[GGA-PBEsol] amorphous SiO₂ slab bearing 4.1 OH per square nanometer of surface, band of the Hf-N stretch of N bonded to two C and Hf (mixed with the rock of CH3 bonded to C; skeletal bend at N bonded to two C and Hf; the higher in wavenumber of 2 such; one mode per cell) at the reacting site before the step O-H* + O-Hf(NEtMe)3* → (O)2Hf(NEtMe)2* + HNEtMe (earlier: Hf(NEtMe)4 binds at O-H and loses NEtMe as HNEtMe), 1.5 nm² cell (remark: not checked against measurements; one small patch, and a learned potential made the glass; rough, from few k-points): integrated IR absorption intensity per cell, summed over both in-plane polarisations = 4.3 km/mol